Simulation summary

O vacancy near the interface of nitrided SiO2 on 4H-SiC(11-20), within a-SiO<sub>2</sub>, 4.6 Å beyond interface 1, first shell of 2 Si / HSE06 (remark: one site in one model; this method missed its lab check) / effective correlation energy U for defect charge q = +1 -2.43 eV